Computed values

ordered ZnSn0.5Ge0.5O3 (R3), +2.25% biaxial strain in the (0001) plane
functional: PBEsol
electron band mass: 0.18 mₑ

Zn4SSe2Te (P3m1)
functional: revPBE
electron band mass: 0.12 mₑ

In2Al3P5 (R3m)
functional: PBE
electron band mass: 0.37 mₑ

ordered Sc0.5Ga0.5N (P2/m), on the lattice of ScInN2
functional: PBEsol
electron band mass: 0.52 mₑ

ordered InGa0.5Al0.5O3 (R3)
functional: PBE
electron band mass: 0.23 mₑ

ordered Zr0.25Ti0.75O2 (P2)
functional: PBEsol
remark: doubtful
electron band mass: 4.42 mₑ

InSi2VO8 (I-4m2)
functional: mBJ
remark: doubtful
electron band mass: 4.21 mₑ

BeZn3S3Se (P3m1)
functional: PBEsol
electron band mass: 0.19 mₑ

Li2NbAsO6 (R3)
functional: PBEsol
electron band mass: 1.10 mₑ

ordered Hf0.5Zr0.25Ti0.25O2 (Pmm2), at 3 GPa
functional: SCAN
remark: doubtful
electron band mass: 3.34 mₑ

BeCl2 (Ibam), on the lattice of BeBr2
functional: PBE+D3
electron band mass: 0.48 mₑ

YNbO4 (P-4m2)
functional: AM05
remark: doubtful
electron band mass: 0.60 mₑ

TiGeO4 (F-43m), on the lattice of SiGeO4
functional: PBEsol
electron band mass: 3.58 mₑ

ordered Hf0.4Zr0.6O2 (C2/m), +3% shear strain between [001] and [010]
functional: r²SCAN
electron band mass: 0.94 mₑ

SnPbBr4 (P2/m)
functional: LDA
electron band mass: 0.37 mₑ

beta-Mg3As2
functional: PBE+D3(BJ)
remark: doubtful: the k-points may have missed a band edge, or a crossing of bands
electron band mass: 0.08 mₑ